r2SCAN+rVV10 run on OH-terminated amorphous SiO2 (4.1 OH nm⁻²), band of the Si-O stretch of OH bonded to Si (one mode per cell) at the reacting site after the step O-H* + SiMe3Cl → O-SiMe2Cl* + CH4, 1.5 nm² surface cell (remark: such values missed their lab check in r2SCAN+rVV10; one small patch, and a learned potential made the glass; the product may have lower forms; less sure, as it couples to atoms that were held) finished: harmonic vibrational frequency = 920 cm-1, harmonic vibrational frequency upon H-to-D isotopic substitution = 920 cm-1